Relaxed structures from a DFT study of the etch step (*Ge)(*GeH)(*Si)Si(OH) + HF(g) + H2O(g) → (*GeH)(*Si)SiF(OH) + *GeH + H2O(g) (HF breaking the Si-Ge back bond, with H2O as the proton's relay) on Si0.5Ge0.5(100), with OH on each dimer's Si and H on its Ge, on alternate sides of the row

They can include metastable forms, forms that only their symmetry keeps from distorting, and reference structures, such as a clean host or a free molecule. Many lattices were held, and may come from another functional. Learned potentials proposed many of the starting structures, and made any amorphous part.

A slab (1 F, 28 Ge, 27 H, 5 O and 28 Si atoms), relaxed in r2SCAN+rVV10 with the first 32 atoms held:
89
Lattice="11.0667 0 0 0 11.0667 0 0 0 27.5" pbc="T T F"
H 3.598 0.842 6.015
H 9.121 0.841 6.005
H 4.704 1.916 6.021
H 10.257 1.954 6.036
H 0.807 3.582 6.037
H 6.372 3.599 6.017
H 1.93 4.685 6.029
H 7.483 4.721 6.046
H 9.133 6.326 6.044
H 3.584 6.371 6
H 4.724 7.489 6.036
H 10.237 7.505 6.044
H 0.831 9.102 6.049
H 6.342 9.119 6.042
H 1.928 10.234 6.017
H 7.467 10.225 6.018
Ge 2.767 0 6.959
Ge 8.3 0 6.959
Si 0 2.767 6.959
Ge 5.533 2.767 6.959
Ge 2.767 5.533 6.959
Si 8.3 5.533 6.959
Si 0 8.3 6.959
Si 5.533 8.3 6.959
Si 1.383 1.383 8.343
Ge 6.917 1.383 8.343
Si 4.15 4.15 8.343
Ge 9.683 4.15 8.343
Si 1.383 6.917 8.343
Si 6.917 6.917 8.343
Ge 4.15 9.683 8.343
Ge 9.683 9.683 8.343
Si 2.724 2.808 9.673
Si 0.052 5.516 9.704
Ge 5.538 5.528 9.726
Ge 2.756 8.275 9.745
Si 8.255 8.304 9.689
Si 5.547 11.052 9.72
Ge 0.001 0.042 9.764
Ge 8.331 2.738 9.792
Ge 4.119 1.394 10.998
Ge 9.664 6.903 10.994
Si 1.366 4.127 11.129
Si 6.933 4.158 11.078
Si 1.402 9.698 11.064
Si 9.714 1.393 11.231
Ge 4.167 6.916 11.226
Ge 6.905 9.671 11.172
Ge 5.527 2.784 12.406
Si 8.279 5.543 12.369
Ge 11.049 8.332 12.382
Si 2.775 11.049 12.363
Si 0.038 2.759 12.565
Ge 2.735 5.48 12.614
Si 5.543 8.305 12.644
Ge 8.336 11.063 12.648
Si 1.448 1.284 13.804
Si 4.093 9.766 13.843
Ge 9.641 4.223 13.854
Si 6.989 6.845 13.85
Ge 1.306 6.98 13.929
Si 9.768 9.613 13.938
Ge 6.826 1.427 13.969
Ge 4.218 4.099 13.996
Si 4.981 0.438 15.144
Ge 3.238 2.171 15.142
Si 10.537 6.049 15.122
Ge 8.792 7.779 15.142
Ge 2.262 8.891 15.122
Si 0.488 10.612 15.087
Ge 7.769 3.335 15.169
Si 6.065 5.118 15.16
H 2.758 2.466 16.584
H 8.196 3.003 16.624
H 8.378 8.129 16.587
H 2.669 8.552 16.582
O 0.024 11.054 16.616
O 11.039 5.625 16.673
O 5.758 5.687 16.671
O 5.305 10.942 16.667
H 0.667 0.478 17.137
H 2.959 6.486 17.172
H 5.6 0.517 17.32
H 5.353 5.049 17.295
H 10.35 5.357 17.29
H 1.649 5.642 17.268
O 2.555 5.738 17.628
H 3.506 4.655 17.935
F 4.257 4.046 18.13

A slab (1 F, 28 Ge, 27 H, 5 O and 28 Si atoms), relaxed in r2SCAN+rVV10 with the first 32 atoms held:
89
Lattice="11.0667 0 0 0 11.0667 0 0 0 27.5" pbc="T T F"
H 3.598 0.842 6.015
H 9.121 0.841 6.005
H 4.704 1.916 6.021
H 10.257 1.954 6.036
H 0.807 3.582 6.037
H 6.372 3.599 6.017
H 1.93 4.685 6.029
H 7.483 4.721 6.046
H 9.133 6.326 6.044
H 3.584 6.371 6
H 4.724 7.489 6.036
H 10.237 7.505 6.044
H 0.831 9.102 6.049
H 6.342 9.119 6.042
H 1.928 10.234 6.017
H 7.467 10.225 6.018
Ge 2.767 0 6.959
Ge 8.3 0 6.959
Si 0 2.767 6.959
Ge 5.533 2.767 6.959
Ge 2.767 5.533 6.959
Si 8.3 5.533 6.959
Si 0 8.3 6.959
Si 5.533 8.3 6.959
Si 1.383 1.383 8.343
Ge 6.917 1.383 8.343
Si 4.15 4.15 8.343
Ge 9.683 4.15 8.343
Si 1.383 6.917 8.343
Si 6.917 6.917 8.343
Ge 4.15 9.683 8.343
Ge 9.683 9.683 8.343
Si 2.722 2.811 9.672
Si 0.05 5.518 9.702
Ge 5.548 5.519 9.73
Ge 2.758 8.274 9.747
Si 8.251 8.304 9.689
Si 5.545 11.05 9.716
Ge 11.063 0.048 9.762
Ge 8.334 2.738 9.795
Ge 4.117 1.393 10.99
Ge 9.655 6.899 10.991
Si 1.363 4.132 11.126
Si 6.943 4.15 11.096
Si 1.398 9.706 11.055
Si 9.714 1.396 11.24
Ge 4.175 6.906 11.222
Ge 6.897 9.668 11.172
Ge 5.538 2.754 12.409
Si 8.291 5.538 12.391
Ge 11.039 8.34 12.359
Si 2.766 11.059 12.356
Si 0.04 2.774 12.571
Ge 2.741 5.477 12.611
Si 5.54 8.295 12.648
Ge 8.323 11.06 12.643
Si 1.45 1.302 13.804
Si 4.076 9.762 13.824
Ge 9.659 4.229 13.893
Si 6.988 6.836 13.868
Ge 1.305 6.998 13.893
Si 9.75 9.607 13.917
Ge 6.822 1.4 13.994
Ge 4.219 4.07 13.983
Si 0.455 10.633 15.047
Si 6.073 5.066 15.148
Si 10.589 6.066 15.144
Ge 8.808 7.77 15.15
Ge 2.213 8.926 15.085
Si 4.987 0.382 15.172
Ge 3.259 2.144 15.162
Ge 7.785 3.305 15.183
H 2.796 2.488 16.604
H 8.187 2.995 16.644
H 8.389 8.143 16.59
H 2.511 8.668 16.576
O 11.054 11.054 16.582
O 5.702 5.47 16.714
O 0.161 5.734 16.659
O 5.337 10.932 16.698
H 5.712 6.419 16.926
H 5.134 10.011 16.915
H 0.628 0.466 17.117
H 2.19 6.173 17.193
H 10.616 5.438 17.341
H 3.604 5.498 17.257
F 4.826 7.989 17.269
H 4.026 7.418 17.378
O 3.083 6.253 17.568

A slab (28 Ge, 24 H, 4 O and 28 Si atoms), relaxed in r2SCAN+rVV10 with the first 32 atoms held:
84
Lattice="11.0667 0 0 0 11.0667 0 0 0 27.5" pbc="T T F"
H 3.598 0.842 6.015
H 9.121 0.841 6.005
H 4.704 1.916 6.021
H 10.257 1.954 6.036
H 0.807 3.582 6.037
H 6.372 3.599 6.017
H 1.93 4.685 6.029
H 7.483 4.721 6.046
H 9.133 6.326 6.044
H 3.584 6.371 6
H 4.724 7.489 6.036
H 10.237 7.505 6.044
H 0.831 9.102 6.049
H 6.342 9.119 6.042
H 1.928 10.234 6.017
H 7.467 10.225 6.018
Ge 2.767 0 6.959
Ge 8.3 0 6.959
Si 0 2.767 6.959
Ge 5.533 2.767 6.959
Ge 2.767 5.533 6.959
Si 8.3 5.533 6.959
Si 0 8.3 6.959
Si 5.533 8.3 6.959
Si 1.383 1.383 8.343
Ge 6.917 1.383 8.343
Si 4.15 4.15 8.343
Ge 9.683 4.15 8.343
Si 1.383 6.917 8.343
Si 6.917 6.917 8.343
Ge 4.15 9.683 8.343
Ge 9.683 9.683 8.343
Si 2.722 2.812 9.673
Si 0.052 5.517 9.704
Ge 5.537 5.527 9.724
Ge 2.755 8.275 9.746
Si 8.256 8.305 9.689
Si 5.547 11.051 9.718
Ge 0 0.04 9.764
Ge 8.333 2.737 9.791
Ge 4.116 1.393 10.992
Ge 9.667 6.906 10.994
Si 1.366 4.131 11.132
Si 6.934 4.156 11.073
Si 1.396 9.696 11.067
Si 9.717 1.392 11.233
Ge 4.164 6.911 11.225
Ge 6.905 9.671 11.172
Ge 5.534 2.774 12.398
Si 8.279 5.542 12.36
Ge 11.053 8.326 12.394
Si 2.765 11.057 12.358
Si 0.037 2.763 12.566
Ge 2.728 5.489 12.624
Si 5.538 8.303 12.637
Ge 8.339 11.059 12.649
Si 1.448 1.291 13.811
Ge 9.643 4.234 13.846
Si 6.983 6.84 13.837
Si 4.087 9.771 13.822
Si 9.765 9.611 13.943
Ge 6.84 1.432 13.971
Ge 4.21 4.08 13.98
Ge 1.304 6.984 13.956
Si 5.007 0.426 15.128
Si 6.043 5.099 15.131
Ge 8.798 7.762 15.132
Ge 2.266 8.902 15.128
Si 0.486 10.619 15.089
Ge 3.253 2.155 15.151
Ge 7.778 3.344 15.169
Si 10.547 6.028 15.153
O 0.023 0.015 16.614
H 2.802 2.482 16.599
H 8.206 3.016 16.623
H 8.356 8.116 16.575
H 2.691 8.575 16.584
O 5.581 5.569 16.654
O 11.01 5.585 16.683
O 5.463 11.018 16.652
H 0.613 0.619 17.075
H 6.196 6.142 17.124
H 4.871 10.402 17.096
H 10.404 5.018 17.171
